Calculated properties

| Compound | Method | Remark | Migration barrier of the pair of substitutional Si and a vacancy on Ru sites (along [1-210]) [eV] | Migration barrier of the pair of substitutional Si and a vacancy on Ru sites (along [10-1-4]) [eV] |
|---|---|---|---|---|
| silicon diffusion along the (20-21)[1-210] symmetric tilt grain boundary in hexagonal close-packed ruthenium | PBEsol | the same calculation in r2SCAN missed its lab check | 1.37 | 2.65 |